Calculations on the gas-phase oxidative addition Co(CH2CHCH2)(CO)2 + SiH2Cl2 → Co(CH2CHCH2)(SiH2Cl)Cl(CO)2 with r2SCAN-D4//ωB97X-D3(BJ) (remark: the same calculation in ωB97M-V missed its lab check on transition metals' reaction enthalpies; a species has a lower, rearranged form; the path may end in a higher isomer of the product) yield a reaction enthalpy ΔHr (298 K) of -0.1 kJ mol⁻¹.